LiPH2Se2 in C2/m was studied in r2SCAN+D4, where its magnetic moment per atom equals 0.00 μB per atom.

Within hybrid DFT (HSE06), LiFeSnO4 in Imma is found to have a cell volume per atom of 11.4 Å^3/atom.

Within DFT (r2SCAN), Ti2AlSi3 in Amm2 is found to have a bulk elastic modulus of 133 GPa.

a (20-1)-oriented YGa7Se20 surface in Cm was studied in r2SCAN+rVV10, where its surface energy equals 0.17 J m-2.

Within DFT (r2SCAN), TlCdHfF7 in Cmcm is found to have a computed smallest direct gap of 5.59 eV.

Within HSE06+D3, RbNbSBr4 in C2 is found to have a computed smallest direct gap of 2.73 eV, a computed fundamental gap including spin–orbit effects of 2.52 eV, a crystallographic density Dx of 4.23 g/cc and a ΔE vs. competing phases of 63 meV per atom.

Within r2SCAN+rVV10, AlGePo in R-3m is found to have a shear modulus G of 19 GPa and a Young modulus of 48 GPa.

CdIn2SiAs4 in I-42m was studied in r2SCAN+rVV10, where its formation energy per atom equals -0.27 eV/atom.

stillwellite-type BaBAsO5 was studied in r2SCAN+rVV10, where its crystallographic density Dx equals 4.63 g/cc, its ΔE vs. competing phases equals -9 meV per atom and its cohesive energy equals 5.67 eV/atom.

Within r2SCAN+U ΔSCF, scaled to measurement, LaCuOSe in P4/nmm is found to have an estimated lowest 4f→5d absorption energy of Ce³⁺ of 2.79 eV.

Interstitial O in MgHgZn2Se4 in I-42m was studied in r2SCAN+rVV10, against HSE06's band edges, where its position of the defect's donor level below E_CBM equals 1.90 eV, its acceptor ionization energy equals 1.62 eV and its distance of the deepest charge transition level from the closer band edge equals 0.36 eV.

Within DFT (r2SCAN), Ca2AgGe2 in C2/m is found to have a crystallographic density Dx of 4.83 g/cc, a ΔE vs. competing phases of 9 meV per atom, a cohesive energy of 3.57 eV/atom and a DOS(EF) of 0.32 per eV per atom.

LuTi2Ga4 in I4/mmm was studied in DFT (r2SCAN), where its highest magnetic moment on any atom equals 0.71 μB, its net magnetization equals 0.00 T, its absolute DOS spin polarization at EF equals 0.00 % and its energetic preference for ferromagnetism over the lowest-lying alternative ordering equals -12 meV per magnetic atom.

Ta5W4 in I4/mmm was studied in DFT (r2SCAN), where its mean linear thermal expansion coefficient at 300 K within the full quasi-harmonic approximation (r2SCAN) equals 5.4 ×10⁻⁶ K⁻¹ and its percentage of the positive CTE contribution offset by negative-Grüneisen modes at 300 K (r2SCAN) equals 0.00 %.

Within r2SCAN+rVV10, a (10-11)-oriented Cd3GaSbTe3 surface in R3m is found to have a surface energy of 0.46 J m-2.

MAX-phase Zr2GaC was studied in revTPSS, where its formation energy per atom equals -0.84 eV/atom.